Simulation summary

Task: estimate the r²SCAN result for an O atom (bonded to 2 In and 2 Zn; 2.59 Å from the defect) at interstitial H (charge -1; as H on metal; nearest metals In at 1.8 Å, In at 2.1 Å, Zn at 2.3 Å, In at 3.2 Å and In at 3.3 Å) in amorphous InGaZnO_x (In/Ga/Zn molar ratio 5/1/3) (remark: such values missed their lab check; a learned potential made the glass; usually not the lowest form at this charge; includes a lasting rearrangement of the glass; the sign means little, as η is near 1).
Answer: C_Q(¹⁷O) -1.26 MHz and electric field gradient asymmetry parameter 0.99

Task: estimate the HSE06 on r2SCAN geometries result for an O atom (bonded to 2 In, 1 Ga and 1 Zn; 3.15 Å from the defect) at interstitial H (charge -1; as a hydroxyl; nearest metals Zn at 2.5 Å, In at 2.7 Å, In at 2.8 Å, Ga at 2.9 Å and Zn at 2.9 Å) in amorphous InGaZnO_x (In/Ga/Zn molar ratio 2/2/1) (remark: such values missed their lab check; a learned potential made the glass; it may ionize in a larger cell; metals trap two of the electrons, and in HSE06 such forms are almost never as stable as charge +1; includes a lasting rearrangement of the glass).
Answer: C_Q(¹⁷O) 1.15 MHz

Q: What does HSE06 on r2SCAN geometries give for an O atom (bonded to 2 In and 1 Ga; 2.98 Å from the defect) at interstitial H (charge +1; as a hydroxyl; nearest metals In at 2.6 Å, In at 2.7 Å, Ga at 3.0 Å, Ga at 3.1 Å and Zn at 3.1 Å) in reduced-density amorphous InGaZnO₄ (ρ = 5.24 g cm⁻³) (remark: such values missed their lab check; a learned potential made the glass)?
A: The C_Q(¹⁷O) is 5.11 MHz.

Task: estimate the HSE06 on r2SCAN geometries result for an O atom (bonded to 2 In, 1 Ga and 1 Zn; 3.04 Å from the defect) at an O vacancy holding one H (charge -1; as H on metal; the missing O was bonded to 2 In, 1 Ga and 1 Zn; nearest metals Zn at 1.8 Å, In at 1.8 Å, Zn at 2.5 Å, In at 2.7 Å and In at 3.5 Å) in amorphous In-Ga-Zn oxide (In:Ga:Zn = 4:1:1) (remark: such values missed their lab check; a learned potential made the glass; it may ionize in a larger cell; metals trap two of the electrons, and in HSE06 such forms are almost never as stable as charge +1).
Answer: C_Q(¹⁷O) 2.29 MHz

Task: estimate the LAK on r2SCAN geometries result for an O atom (bonded to 3 Ga at 1.85 to 1.89 Å) in amorphous In-Ga-Zn oxide (In:Ga:Zn = 1:4:1) (defect-free, quenched sample 1) (remark: such values missed their lab check; a learned potential made the glass).
Answer: C_Q(¹⁷O) 4.65 MHz

Task: estimate the LAK on r2SCAN geometries result for an O atom (bonded to 2 In and 2 Zn; 3.48 Å from the defect) at an O vacancy holding one H (charge -1; as H on metal; the missing O was bonded to 2 In and 2 Zn; nearest metals Zn at 1.8 Å, In at 2.0 Å, In at 2.3 Å, Zn at 2.4 Å and Zn at 3.3 Å) in amorphous In-Zn oxide (In:Zn = 1:3) (remark: such values missed their lab check; a learned potential made the glass; it may ionize in a larger cell; metals trap two of the electrons, and in HSE06 such forms are almost never as stable as charge +1).
Answer: C_Q(¹⁷O) -3.34 MHz

Task: estimate the HSE06 on r2SCAN geometries result for an O atom (bonded to 3 Ga; 3.54 Å from the defect) at interstitial H (charge +1; as a hydroxyl; nearest metals Ga at 2.3 Å, Ga at 2.6 Å, Ga at 2.6 Å, Ga at 2.7 Å and Ga at 2.9 Å) in amorphous In-Ga oxide (In:Ga = 1:5) (remark: such values missed their lab check; a learned potential made the glass).
Answer: C_Q(¹⁷O) 5.58 MHz

Q: What does LAK on r2SCAN geometries give for an O atom (bonded to 4 In; 3.05 Å from the defect) at interstitial H (charge -1; as H on metal; nearest metals Zn at 1.6 Å, Zn at 1.7 Å, In at 2.9 Å, In at 3.1 Å and Zn at 3.3 Å) in amorphous InGaZnO_x (In/Ga/Zn molar ratio 2/1/3) (remark: such values missed their lab check; a learned potential made the glass; usually not the lowest form at this charge)?
A: The C_Q(¹⁷O) is -1.18 MHz.

Task: estimate the r2SCAN with semicore states result for an O atom (bonded to 3 In at 2.11 to 2.13 Å) in amorphous In₂O₃ (no defects, quench #3) (remark: such values missed their lab check; a learned potential made the glass).
Answer: C_Q(¹⁷O) 2.54 MHz

Q: What does r²SCAN give for an O atom (bonded to 1 In and 3 Zn; 3.95 Å from the defect) at interstitial H (charge +1; as a hydroxyl; nearest metals Zn at 2.5 Å, In at 2.6 Å, In at 2.6 Å, Zn at 2.6 Å and Zn at 2.9 Å) in a-InZnO (In:Zn = 1:1) (remark: such values missed their lab check; a learned potential made the glass; includes a lasting rearrangement of the glass)?
A: The C_Q(¹⁷O) is -1.53 MHz and the electric field gradient asymmetry parameter is 0.67.

Task: estimate the r²SCAN result for an O atom (bonded to 1 In and 2 Ga; to 2 In and 2 Ga without the defect; 2.81 Å from the defect) at an O vacancy holding one H (charge +1; as H on metal; the missing O was bonded to 2 In and 1 Ga; nearest metals Ga at 1.7 Å, In at 2.1 Å, In at 2.8 Å, Ga at 3.1 Å and Ga at 3.2 Å) in a-InGaO (In:Ga = 1:1) (remark: such values missed their lab check; a learned potential made the glass).
Answer: C_Q(¹⁷O) 4.92 MHz and electric field gradient asymmetry parameter 0.11

Task: estimate the r2SCAN with semicore states result for an O atom (bonded to 2 In and 2 Zn at 1.98 to 2.13 Å) in amorphous InGaZnO_x (In/Ga/Zn molar ratio 4/2/3) (no defects, quench #4) (remark: such values missed their lab check; a learned potential made the glass).
Answer: C_Q(¹⁷O) 3.12 MHz

Q: What does r²SCAN give for an O atom (bonded to 3 Ga at 1.84 to 1.89 Å) in amorphous Ga2O3 (defect-free, quenched sample 1) (remark: such values missed their lab check; a learned potential made the glass)?
A: The C_Q(¹⁷O) is 5.73 MHz and the electric field gradient asymmetry parameter is 0.07.

Task: estimate the r²SCAN result for an O atom (neighbours Zn at 1.92 Å (which has 3 O), Zn at 1.96 Å (4 O), Zn at 2.03 Å (4 O), Zn at 2.06 Å (5 O); 2.75 Å from the defect) at an O vacancy (charge +2; the missing O was bonded to 1 In and 3 Zn; nearest metals In at 2.3 Å, Zn at 2.4 Å, Zn at 2.5 Å, Zn at 2.7 Å and Zn at 3.3 Å) in a-InZnO (In:Zn = 1:2) (remark: such values missed their lab check; a learned potential made the glass).
Answer: C_Q(¹⁷O) 3.27 MHz and electric field gradient asymmetry parameter 0.13

Task: estimate the HSE06 on r2SCAN geometries result for an O atom (bonded to 1 In, 1 Ga and 2 Zn at 1.89 to 2.11 Å) in amorphous In-Ga-Zn oxide (In:Ga:Zn = 1:2:1) (defect-free, quenched sample 1) (remark: such values missed their lab check; a learned potential made the glass).
Answer: C_Q(¹⁷O) 1.72 MHz

Task: estimate the LAK on r2SCAN geometries result for an O atom (neighbours Ga at 1.85 Å (which has 4 O), Zn at 1.92 Å (4 O), Zn at 2.15 Å (4 O), Zn at 2.19 Å (4 O); 3.6 Å from the defect) at an O vacancy holding one H (charge -1; as H on metal; the missing O was bonded to 1 In, 1 Ga and 1 Zn; nearest metals Ga at 1.8 Å, Zn at 2.0 Å, In at 2.5 Å, Zn at 3.0 Å and Zn at 3.3 Å) in amorphous InGaZnO_x (In/Ga/Zn molar ratio 2/1/2) (remark: such values missed their lab check; a learned potential made the glass; it may ionize in a larger cell; metals trap two of the electrons, and in HSE06 such forms are almost never as stable as charge +1; includes a lasting rearrangement of the glass).
Answer: C_Q(¹⁷O) -3.15 MHz and electric field gradient asymmetry parameter 0.23